According to r2SCAN, orthorhombic CaRh₂Se₄ (space group Pnma) has a magnetic moment per atom of 0.00 μ_B/atom.
According to r2SCAN+U, orthorhombic Cr₂MoO₆ (space group Pbcn) (remark: the magnetic order is undecided) has a magnetic moment per atom of 0.00 μ_B/atom.
At the r2SCAN level, orthorhombic Ni₂C (space group Cmmm) shows a magnetic moment per atom of 0.00 μ_B/atom.
According to r2SCAN+rVV10, trigonal CuBiSb₂ (space group P3) has a magnetic moment per atom of 0.00 μ_B/atom.
According to r2SCAN+U, trigonal Ge₃MoO₆ (space group P3̄1c) has a magnetic moment per atom of 0.00 μ_B/atom.
At the r2SCAN level, orthorhombic CoGe₂ (space group Cmce) shows a magnetic moment per atom of 0.00 μ_B/atom.
According to r2SCAN, monoclinic Cu₂GeS₃ has a magnetic moment per atom of 0.00 μ_B/atom.
At the r2SCAN+rVV10 level, RuPSe (space group P21/c) shows a magnetic moment per atom of 0.00 μ_B/atom.
At the r2SCAN level, tetragonal CuO (space group P4₂/mmc) shows a magnetic moment per atom of 0.00 μ_B/atom.
At the r2SCAN+U level, rhombohedral ZnCo₃Fe₈O₁₆ (space group R3m) shows a magnetic moment per atom of 1.11 μ_B/atom.
According to r2SCAN, tetragonal CaAu₃BiF₂ (space group P4/nmm) has a magnetic moment per atom of 0.00 μ_B/atom.
According to r2SCAN, orthorhombic CrNi₂Ir (space group Pnma) has a magnetic moment per atom of 0.27 μ_B/atom.
According to r2SCAN+rVV10, tetragonal Zn₂Sc₂S₅ (space group I4/mmm) has a magnetic moment per atom of 0.00 μ_B/atom.
At the r2SCAN level, tetragonal Fe₃Cu₅ (space group P4/mmm) (remark: the magnetic order is undecided) shows a magnetic moment per atom of 1.07 μ_B/atom.
At the r2SCAN level, hexagonal Mg₂Ti₃O₈ (space group P6₃mc) shows a magnetic moment per atom of 0.00 μ_B/atom.
At the r2SCAN level, V2GeAs (space group P21/m) shows a magnetic moment per atom of 0.00 μ_B/atom.